DFT results

Q: What does r2SCAN+rVV10 give for CaPtSi₂ in #194?
A: The enthalpy of formation is -0.76 eV atom⁻¹.

Q: What does SevenNet-0 (machine-learned potential) give for Li₂AgPSe₂S₂ in #42?
A: The enthalpy of formation is -0.62 eV atom⁻¹.

Q: What does r²SCAN give for PdZn₇ in #225?
A: The enthalpy of formation is -0.16 eV atom⁻¹.

Task: estimate the RPA@r2SCAN result for YPdAs in #187.
Answer: enthalpy of formation -1.26 eV atom⁻¹

Q: What does r2SCAN+D3(BJ) give for Sr₃Ga₃Ge₂SbO₁₄ in #150?
A: The enthalpy of formation is -2.42 eV atom⁻¹.

Task: estimate the SevenNet-l3i5 (machine-learned potential) result for Mg3S2Se in Cc.
Answer: enthalpy of formation -1.36 eV atom⁻¹

Q: What does r²SCAN give for Au₇Cu in #69?
A: The enthalpy of formation is 0.00 eV atom⁻¹.

Task: estimate the DFT-LDA result for Sr2Mg3O5 in Immm (remark: doubtful: it includes the strain energy of another functional's geometry).
Answer: enthalpy of formation -2.96 eV atom⁻¹